Calculated properties

rev-vdW-DF2//PBE0-D3(BJ) run on gas-phase reaction Al(CH3CH(CH3)O)(CH3)2 → Al(CH3CH(CH3)O)(CH3) + CH3 (remark: not checked against measurements) finished: ΔH_rxn at 298 K = 326.6 kJ/mol
ωB97M-V//ωB97X-D3(BJ) run on the gas-phase dissociation Ru(allyl)2(CO) → Ru(allyl)(CO) + allyl (remark: not checked against measurements) finished: BDE at 0 K = 2.78 eV